DFT results

At the optB88-vdW level, rhombohedral TiF3 shows a magnetic moment per atom of 0.25 μ_B/atom.
According to r2SCAN+rVV10, β-PdH has an elastic tensor component C33 of 224 GPa, an elastic tensor component C44 of 65.9 GPa and an elastic tensor component C66 of 65.9 GPa.
At the r2SCAN0 level, α-CoI2 (P-3m1) (on the r2SCAN+U+rVV10 structure) shows a theoretical min. direct gap of 4.04 eV.
At the B3LYP level, CsErZnSe3 (No. 63) shows an enthalpy of formation of -1.65 eV atom⁻¹.